Computed values

| Crystal | System | Method | Remark | Result |
|---|---|---|---|---|
| CH3CH(CH3)NC(CH3)NC(CH3)2O(ads) on Cu(111) | - | rev-vdW-DF2 | - | net Bader charge on the adsorbate -1.00 e; work function change on adsorption (one adsorbate per 1.41 nm²) -1.01 eV; highest harmonic wavenumber of the adsorbate 3113 cm-1 |
| hydrogen adatom on the (111) face of rhodium with a pre-existing adlayer of 1.9 2,4-pentanedionate ligands per nm² | 1.57 nm² cell, acac: acetylacetonate | rev-vdW-DF2 | - | net Bader charge on the adsorbate -0.18 e; work function change on adsorption 0.02 eV; highest harmonic wavenumber of the adsorbate 1116 cm-1 |
| disilazane adsorbed on hydroxylated α-Al2O3(0001), with 15.3 bridging OH per nm² | 0.73 intact molecules per nm² | r2SCAN+rVV10 | - | net Bader charge on the adsorbate 0.00 e; vacuum level shift on adsorption 0.41 eV |
| imidazole adsorbed on Mo(110), with half a layer of O in threefold hollows (2×1) | 0.89 intact molecules per nm² | r2SCAN+rVV10 | at best metastable, as a reacted form is lower in r2SCAN+rVV10 | net Bader charge on the adsorbate 0.08 e; work function change on adsorption -1.68 eV |